First-principles data

| Compound | Symmetry | Theory | E_form [eV/atom] |
|---|---|---|---|
| CoNi2Zn | Fm-3m, No. 225 | r²SCAN | -0.1 |